Simulation summary

Calculations on Cd6MgZnS6Se2 (space group Fmm2) (+2.4% biaxial strain in the (010) plane) with M06-SX yield a computed band gap of 1.96 eV. In experiments on ZnSe (phase not stated), the band gap is 2.7 eV (300 K, direct; zincblende and wurtzite not distinguished). Calculations on zinc selenide (ZnSe) (space group P63/mmc, #194) with r2SCAN+D3(BJ) yield a computed band gap of 0.00 eV. With PBE0, we obtain for magnesium copper scandium selenide (Mg2CuScSe4) (space group I-4, #82) (at 6 GPa) a computed band gap of 3.95 eV. With HSE06 hybrid DFT, we obtain for intermetallic CoNiPt2 (space group P-6m2, #187) a computed band gap of 0.00 eV. Calculations on Pb4S3Te (space group C2/m) (+0.75% uniaxial strain along [100]) with MS-PBEl yield a computed band gap of 0.63 eV. Calculations on WMoNbSSe5 (space group Cm, #8) with r2SCAN+D3(BJ) yield a computed band gap of 0.00 eV. With GW (G0W0@PBEsol), we obtain for cubic CuLaO3 a computed band gap of 0.00 eV. Calculations on intermetallic CoNi3Cu4 (space group Cmm2, #35) with PBEsol+DMFT yield a computed band gap of 0.00 eV.